DFT results

molecular O₂ at an interstitial site in a-InGaZnO₄ with a reduced density of 5.53 g/cm³, at a site beside a void where it rests at charge 0 as a triplet O2 molecule, with O bonded to no metal, and O bonded to no metal by HSE06 (remark: a learned potential made the glass; not checked against measurements, and a related check on crystals missed; one site in one model; includes a lasting rearrangement of the glass) → Ec − ε(−2/0) 0.47 eV, Ec − ε(−2/−1) 0.44 eV